First-principles data

Pd5ZnIn4 (P4/mmm) by DFT-r2SCAN (remark: metallic, and in good metals electrons carry most of the heat) -> bulk over shear modulus 3.83, longitudinal sound speed 4.22 km/s, transverse sound speed 1.86 km/s, mean sound speed 2.10 km/s, Debye temperature 244 K, minimum lattice thermal conductivity 0.68 W/(m K)